DFT results

crystal  space group  functional  second-order elastic constant C13 [GPa]  second-order elastic constant C33 [GPa]  second-order elastic constant C44 [GPa]  Poisson's ratio νH in the Hill approximation  polycrystalline longitudinal sound velocity [km s⁻¹]  polycrystalline transverse sound velocity [km s⁻¹]
YVN2  #166  HSE  118.7  488.4  175.5  0.217  8.119  4.880